RPBE on r2SCAN geometries run on Ni2Si [Pnma, No. 62], Zn incorporated on the Ni sublattice (ZnNi), the lowest of the inequivalent sites, rich limits set by the pure elements or spontaneous vacancies, ignoring other compounds (remark: not checked against measurements) finished: solution energy (Ni-rich, Zn from bulk Zn) = 1.25 eV, solution energy (Si-rich, Zn from bulk Zn) = 0.48 eV
DFT (PBEsol) run on Cu diffusion along the fcc-Ir (001) Σ5 twist grain boundary (remark: the same calculation in r2SCAN missed its lab check) finished: activation energy including any defect formation (along [310]) = 2.52 eV, activation energy including any defect formation (along [-130]) = 2.54 eV, activation energy in the easiest direction minus the bulk's = -1.84 eV, activation energy in the easiest direction minus the bulk's, plus the segregation energy = -2.13 eV
r2SCAN meta-GGA run on W substituting for Ni at the Σ5 (210)[001] symmetric tilt grain boundary in fluorite NiSi2, one solute atom per 1.30 nm² (remark: not checked against measurements) finished: segregation energy from a substitutional site in bulk NiSi2 (negative if bound) (most stable site) = -1.72 eV
PBEsol on HSE06 geometries run on alpha-quartz SiO2 [P3221], Zr on Si's site next to Zr on Si's site, charge +1, spin 1/2, about C1 symmetry, nucleus: Si with 4 O at 1.60 to 1.62 Å, 3.26 Å from the atom with the most spin finished: net spin on the atom (in its Voronoi cell) = 0.000 electrons
HSE06 hybrid DFT run on diamond cubic Si, substitutional Au atom adjacent to a substitutional Bi atom (AuSi–BiSi), net spin 3 μB at charge +1 and 2 μB at charge 0, in a metastable form at charge 0 (remark: the spin is unsure; such energies were too low in their lab check) finished: vertical emission energy if radiative (electron capture at charge +1) = 0.81 eV, vertical photoionization energy (electron release from charge 0) = 0.99 eV, vertical emission energy if radiative (hole capture at charge 0) = 0.15 eV, vertical photoionization energy (hole release from charge +1) = 0.33 eV
binary-encounter-Bethe (BEB) theory on Hartree-Fock orbitals with an ωB97M-V threshold run on gaseous SbCl2(NiPr2), name: dichloro(diisopropylamido)antimony (remark: not checked against measurements) finished: total electron-impact ionization cross section at 10 eV = 0.291 Å², total electron-impact ionization cross section at 12 eV = 0.909 Å², total electron-impact ionization cross section at 15 eV = 3.34 Å², total electron-impact ionization cross section at 20 eV = 9.57 Å², total electron-impact ionization cross section at 30 eV = 18.6 Å², total electron-impact ionization cross section at 50 eV = 26.1 Å²
HSE06 hybrid DFT run on θ-Al2O3 [C2/m], Ga on Al's site next to Hf on Al's site, charge 0, spin 1/2, on the Al site with 4 O at a mean 1.77 Å and the Al site with 6 O at a mean 1.93 Å, about C1 symmetry, nucleus: O with 2 Al at 1.76 to 1.80 Å and 1 Ga at 1.87 Å, 3.24 Å from the atom with the most spin (remark: this charge is never the stable one) finished: isotropic ¹⁷O hyperfine coupling a = -145 MHz, axial ¹⁷O hyperfine coupling b (A∥ = a + 2b) = -15.9 MHz, quadrupole coupling eQVzz/h of ¹⁷O = 4.27 MHz, field-gradient asymmetry η = 0.45, net spin on the atom (in its Voronoi cell) = 0.113 electrons, net s spin on the atom (in its PAW sphere) = 0.016 electrons
HSE06 on r2SCAN geometries run on amorphous Ga-Zn-O with Ga:Zn = 1:1, O atom (neighbours Ga at 1.84 Å (which has 3 O), Ga at 1.87 Å (4 O), Zn at 2.09 Å (4 O); 2.07 Å from the defect) at an O vacancy holding one H (charge +1; as H on metal; the missing O was bonded to 2 Ga and 1 Zn; nearest metals Ga at 1.5 Å, Ga at 2.1 Å, Zn at 2.3 Å, Ga at 3.3 Å and Ga at 3.4 Å) (remark: such values missed their lab check; a learned potential made the glass) finished: quadrupole coupling C_Q of ¹⁷O = 6.38 MHz, field-gradient asymmetry η = 0.14
RPBE run on isolated Rh adatom on 1 ML pseudomorphic Co/Rh(111) (remark: the same calculation in r2SCAN+rVV10 missed its lab check on metal adatoms; it's partly embedded in the top layer; the added element's arrangement is assumed) finished: adsorption energy from the free atom (negative if bound) = -4.418 eV
r2SCAN ΔSCF on HSE06 geometries run on (001) silicon with HfO2 over an interlayer of SiO2, Si atom (bonded to 1 B at 2.05 Å and 3 Si at 2.38 to 2.39 Å; bonded to the added B; 1.7 Å into the Si from the Si/SiO2 interface at the channel's upper face) at a Si dangling bond (backed by two Si and one O) with B in place of the Si (charge 0; 1.0 Å into the Si from the Si/SiO2 interface at the channel's upper face) in a stack (remark: atoms' shifts narrowly missed their lab check; one small model of the interface; the frozen core made Si's shifts 12% too large in test molecules) finished: core-level Si 2p binding-energy shift (relative to the same atom without the defect) = -0.01 eV
r2SCAN on r2SCAN+rVV10 geometries run on bare monoclinic HfO2(001), reacted AlMe2(OiPr) (split into C4H10AlO (on Hf and O) and CH3 (on Hf)), coverage 0.95 per nm² (remark: the surface is metastable, as it has a lower form; other products may be lower) finished: shift of the vacuum level by the adsorbate (relative to the adsorbate-free surface) = -0.58 eV
HSE06 ΔSCF on r2SCAN+rVV10 geometries run on bare (0001)-oriented slab of hexagonal La2O3, surface O atom (bonded to 4 La; 0.9 Å below the adsorbate-free surface's top heavy atom) beside reacted SiMe3Cl (split into C3H9Si (on O) and Cl (on La)), coverage 0.83 per nm² (remark: its lab check passed, but had no case like this; other products may be lower; a little less sure, as it converged slowly) finished: core-level O 1s binding energy (from the vacuum level of the adsorbate-free surface, calibrated to one measured line) = 533.02 eV